{"formula": "S2Si", "sg": "P21/c", "xc": "ensemble Monte Carlo (on r²SCAN's valleys corrected by HSE06)", "relative decrease in electron velocity between the peak-velocity field and twice that field [%]": 12, "peak electron drift velocity [10⁷ cm/s]": 1.00, "electric field to reach 90% of the maximum electron drift velocity [kV/cm]": 110, "Monte Carlo electron mobility along the field [cm² V⁻¹ s⁻¹]": 170, "average electron energy at 20 kV/cm [eV]": 0.044, "transient electron drift velocity averaged over the initial 50 nm at 20 kV/cm [10⁷ cm/s]": 0.26}
{"formula": "CdGe2P4Zn", "sg": "I-4", "xc": "ensemble Monte Carlo (on r²SCAN's valleys corrected by HSE06)", "relative decrease in electron velocity between the peak-velocity field and twice that field [%]": 13, "peak electron drift velocity [10⁷ cm/s]": 0.95, "electric field to reach 90% of the maximum electron drift velocity [kV/cm]": 19, "Monte Carlo electron mobility along the field [cm² V⁻¹ s⁻¹]": 860, "average electron energy at 100 kV/cm [eV]": 0.224, "transient electron drift velocity averaged over the initial 50 nm at 100 kV/cm [10⁷ cm/s]": 1.00}
{"formula": "LiInP (lithium indium phosphide)", "sg": "P63/mmc", "xc": "ensemble Monte Carlo (on r²SCAN's valleys corrected by HSE06)", "remark": "with couplings borrowed from higher states", "relative decrease in electron velocity between the peak-velocity field and twice that field [%]": 1, "peak electron drift velocity [10⁷ cm/s]": 0.56, "electric field to reach 90% of the maximum electron drift velocity [kV/cm]": 53, "Monte Carlo electron mobility along the field [cm² V⁻¹ s⁻¹]": 240, "average electron energy at 100 kV/cm [eV]": 0.090, "transient electron drift velocity averaged over the initial 50 nm at 100 kV/cm [10⁷ cm/s]": 0.53}
{"formula": "LiInO2", "sg": "I41/amd", "xc": "ensemble Monte Carlo (on r²SCAN's valleys corrected by HSE06)", "relative decrease in electron velocity between the peak-velocity field and twice that field [%]": 27, "peak electron drift velocity [10⁷ cm/s]": 2.29, "electric field to reach 90% of the maximum electron drift velocity [kV/cm]": 400, "Monte Carlo electron mobility along the field [cm² V⁻¹ s⁻¹]": 140, "field E_p at the maximum of the electron velocity-field characteristic [kV/cm]": 520, "average electron energy at 300 kV/cm [eV]": 0.111}
{"formula": "CuAu-ordered CuGaS2", "sg": "P-4m2", "xc": "ensemble Monte Carlo (on r²SCAN's valleys corrected by HSE06)", "relative decrease in electron velocity between the peak-velocity field and twice that field [%]": 15, "peak electron drift velocity [10⁷ cm/s]": 1.62, "electric field to reach 90% of the maximum electron drift velocity [kV/cm]": 27, "Monte Carlo electron mobility along the field [cm² V⁻¹ s⁻¹]": 900, "average electron energy at 100 kV/cm [eV]": 0.536, "transient electron drift velocity averaged over the initial 50 nm at 100 kV/cm [10⁷ cm/s]": 2.56}
{"formula": "cubic InP", "sg": "F-43m", "xc": "ensemble Monte Carlo (on r²SCAN's valleys corrected by HSE06)", "relative decrease in electron velocity between the peak-velocity field and twice that field [%]": 37, "peak electron drift velocity [10⁷ cm/s]": 2.43, "electric field to reach 90% of the maximum electron drift velocity [kV/cm]": 9.5, "Monte Carlo electron mobility along the field [cm² V⁻¹ s⁻¹]": 4100, "field E_p at the maximum of the electron velocity-field characteristic [kV/cm]": 13, "average electron energy at 100 kV/cm [eV]": 0.876}
{"formula": "MgZnO2 (magnesium zinc oxide)", "sg": "P4/nmm", "xc": "ensemble Monte Carlo (on r²SCAN's valleys corrected by HSE06)", "relative decrease in electron velocity between the peak-velocity field and twice that field [%]": 31, "peak electron drift velocity [10⁷ cm/s]": 2.44, "electric field to reach 90% of the maximum electron drift velocity [kV/cm]": 430, "Monte Carlo electron mobility along the field [cm² V⁻¹ s⁻¹]": 260, "field E_p at the maximum of the electron velocity-field characteristic [kV/cm]": 570, "average electron energy at 300 kV/cm [eV]": 0.101}
{"formula": "S4Sc2Zn thiospinel", "xc": "ensemble Monte Carlo (on r²SCAN's valleys corrected by HSE06)", "relative decrease in electron velocity between the peak-velocity field and twice that field [%]": 30, "peak electron drift velocity [10⁷ cm/s]": 1.66, "electric field to reach 90% of the maximum electron drift velocity [kV/cm]": 110, "Monte Carlo electron mobility along the field [cm² V⁻¹ s⁻¹]": 240, "field E_p at the maximum of the electron velocity-field characteristic [kV/cm]": 150, "average electron energy at 100 kV/cm [eV]": 0.118}
{"formula": "Cd2Si3Se7S", "sg": "Cm", "xc": "ensemble Monte Carlo (on r²SCAN's valleys corrected by HSE06)", "relative decrease in electron velocity between the peak-velocity field and twice that field [%]": 26, "peak electron drift velocity [10⁷ cm/s]": 1.02, "electric field to reach 90% of the maximum electron drift velocity [kV/cm]": 88, "Monte Carlo electron mobility along the field [cm² V⁻¹ s⁻¹]": 140, "field E_p at the maximum of the electron velocity-field characteristic [kV/cm]": 120, "average electron energy at 100 kV/cm [eV]": 0.122}
{"formula": "Zn5SeS4", "sg": "I-4m2", "xc": "ensemble Monte Carlo (on r²SCAN's valleys corrected by HSE06)", "relative decrease in electron velocity between the peak-velocity field and twice that field [%]": 35, "peak electron drift velocity [10⁷ cm/s]": 1.87, "electric field to reach 90% of the maximum electron drift velocity [kV/cm]": 49, "Monte Carlo electron mobility along the field [cm² V⁻¹ s⁻¹]": 520, "field E_p at the maximum of the electron velocity-field characteristic [kV/cm]": 64, "average electron energy at 100 kV/cm [eV]": 0.846}